Simulation summary

At the B3LYP-D4/C-PCM with 12 explicit outer waters level, aqueous [Ge(C9H6NO)(OH)4]⁻ (octahedral, singlet, ligand bound by 1 phenolic O and 1 ring N; ligand, in any protonation state: 8-hydroxyquinolinate) shows a mean Ge–O(phenolic) bond length of 2.000 Å, an average distance from germanium to the nitrogen donor in the ligand's ring of 2.096 Å, a ⟨r(Ge–OOH)⟩ of 1.878 Å, a number of H-bonds donated to outer-shell waters of 4 and a number of H-bonds accepted from outer-shell waters of 6.